compound & space group & system & theory & calculated bandgap energy [eV] \\
\hline
TlNdS2 & R-3m & - & r2SCAN & 1.04 \\
ZnPt5Mn2 & - & film with its surfaces parallel to the (100) planes, t_film ≈ 8 Å, surface ∥ parent {110}_cubic, outermost Mn → Fe & BEEF-vdW & 0.00 \\
HfNbPd & P4/nmm & - & r2SCAN+D3(BJ)-ATM+SOC & 0.00 \\
Ni7Nb6 & - & film with its surfaces parallel to the (10-11) planes, roughly 8 Å in thickness, outermost Nb sites occupied by Ta & HSE06 & 0.00 \\
HfZrS2Se2 & P21/m & sheet, 1 layer & HSE06+D3 & 1.49 \\
AgHS & Ama2 & - & LDA & 0.85 \\
(1 1 0)-oriented ZnCdS2 surface & I-42d & slab thickness = 6.0 Å & PBEsol & 2.03 \\
RuFe5Ti3Si3 & Imm2 & - & HSE06 & 1.73 \\
(1 1 0)-oriented SnCuScS3 surface & Cmc2_1 & slab thickness = 3.6 Å & HSE06 & 2.63 \\
Mg5La4Y & P4/mmm & (110) surface, 11.0 Å film & vdW-DF2 & 0.00 \\
(1 0 0)-oriented AlZn surface & P4/nmm & slab thickness = 4.2 Å & HSE06 & 0.00 \\
(0 0 1)-oriented Pd2MgAs surface & Pnma & slab thickness = 5.6 Å & HSE06 & 0.00 \\